First-principles data

With RPBE, we obtain for the (001) surface of Ca3CePt4 (Pm) a RPBE ΔE_ads(*H) of -0.35 eV. Calculations on NTi₂Zr(100) surface (Cmmm) with RPBE yield a RPBE ΔE_ads(*H) of -1.05 eV, a RPBE Ead(OH) of -2.085 eV and a H adsorption energy minus OH adsorption energy (RPBE) of 1.04 eV. With RPBE, we obtain for LiRu₂W(110) surface (Fm3̄m) a RPBE ΔE_ads(*H) of -0.95 eV, a RPBE Ead(CO) of -2.216 eV and a H adsorption energy minus CO adsorption energy (RPBE) of 1.27 eV. With RPBE, we obtain for Ir₂NZr₄(111) surface (Fd3̄m) a RPBE ΔE_ads(*H) of -0.994 eV.